Simulation summary

| crystal | case | theory | remark | initial-state contribution to the In 1s binding energy shift from the average over In atoms in the defect-free film [eV] | initial-state chemical shift of the In 1s XPS binding energy from the same atom's defect-free value [eV] |
|---|---|---|---|---|---|
| amorphous oxide with a metal composition of In:Ga:Zn = 2:3:1 | In atom (neighbours O at 2.10, 2.12, 2.22, 2.25 and 2.64 Å; H at 1.79 Å; nearest metal Ga at 3.25 Å; 1.79 Å from the defect) at interstitial H (charge -1; as H on metal; nearest metals In at 1.8 Å, Ga at 1.8 Å, Zn at 2.8 Å, Ga at 3.0 Å and In at 3.1 Å) | DFT (r2SCAN) | not checked against measurements; a learned potential made the glass; usually not the lowest form at this charge; without the cell's charged background, about 0.2 eV higher per unit of positive charge; with the core hole its sign may differ | 0.11 | -0.35 |